Simulation summary

We ran r2SCAN on Pd8In2Se (P4/mmm, no. 123) and found that its phonon energy at 50% accumulation of the 77 K electrical resistivity is 10 meV.
When CaMg2WO6 (R3, no. 146) is calculated with r2SCAN, the ε_∞ is 3.83, the ionic contribution to the dielectric constant is 10.6, the refraction index is 1.96, the refractive index anisotropy (Δn) is 0.036, the normal-incidence reflectance below the band gap is 0.105 and the electronic polarizability is 13.3 Å³ per formula unit.